DFT results

- AlGa₃P₂As₂ in R3m, no. 160: PET-OMat-S (machine-learned potential) (remark: doubtful: the cell and its end members may not have kept one structure) mixing energy relative to Al₂PAs and Ga₂PAs in the R3m structure 4.251 meV atom⁻¹
- AlGaPAs in R3m, no. 160: r2SCAN+rVV10 (remark: doubtful: the cell and its end members may not have kept one structure) mixing energy relative to Al₂PAs and Ga₂PAs in the R3m structure 11.53 meV atom⁻¹